Simulation summary

When the (11-20) surface of Pb2TeS [R-3m] (8.7 Å film) is calculated with WC, the computed minimum direct energy gap is 1.153 eV.

When a Sb atom occupying a Te lattice site (next to 3 W) in WNbSe₃Te [Pm] (on 1 of 4 sublattice sites) is calculated with PBE+D3(BJ), the substitution energy E_sub is 1.2 eV.

We ran DFT-PBE on a (112̄0)-oriented surface of R8 silicon [R3̄] (H-capped slab of thickness 7.1 Å) and found that its CBM depth below vacuum is 3.5 eV.

In experiments on WS2 (P63/mmc), the band gap is 1.35 eV (indirect, bulk). We ran DFT-r2SCAN on tungsten disulfide [P6₃/mmc] and found that its computed largest eigenvalue gap in the neighborhood of the Fermi level is 1.004 eV and its computed HOMO-LUMO energy gap ΔEHL is 1.004 eV.